Computed values

Crystal & Space group & Method & Remark & Magnetic moment [μB/atom] \\
\hline
Mg2VO3 & No. 44 & r²SCAN & - & 0.17 \\
Si2AsPH2 & P21 & r²SCAN & - & 0.00 \\
Ta6Zn7 & No. 166 & r²SCAN & - & 0.00 \\
Na2Bi2MnTe5 & No. 10 & r²SCAN & - & 0.00 \\
TlYBr4 & No. 13 & r²SCAN+rVV10 & - & 0.00 \\
K2TcBr6 & No. 128 & r²SCAN+rVV10 & - & 0.00 \\
wurtz-stannite Ag2HgGeS4 & Pmn21 & r²SCAN & - & 0.00 \\
CdFeF4 & C2/c & r²SCAN+U & the magnetic order is undecided & 0.67 \\
GdPt4In & No. 20 & r²SCAN & the magnetic order is undecided & 1.18 \\
Y2RuZn3 & No. 63 & r²SCAN & - & 0.00 \\
SrMgTiO4 & P4/nmm & r²SCAN & - & 0.00 \\
Hf3TaB4 & No. 25 & r²SCAN & - & 0.00 \\
Cs2Tl3I6Br & No. 99 & r²SCAN+rVV10 & - & 0.00 \\
MnFe3Se4 & No. 121 & r²SCAN+rVV10 & - & 0.12 \\
CoNbTe2 & No. 53 & r²SCAN & - & 0.00 \\
CuSiB6 & No. 166 & r²SCAN+rVV10 & - & 0.00 \\